First-principles data

Calculations on Zn5Al4S11 [P1] with DFT-HSE06 yield a calculated band gap of 3.85 eV. Calculations on BaBiO3 (barium bismuth oxide) [No. 2] with DFT-PBEsol yield an energy of formation of -1.84 eV/atom. Calculations on the (11-20) surface of Sr7Nb2O12 [R-3] with DFT-r2SCAN yield an ionization energy of 3.61 eV. With DFT-r2SCAN, we obtain for NbTa5C6 [No. 12] an energy of formation of -0.68 eV/atom.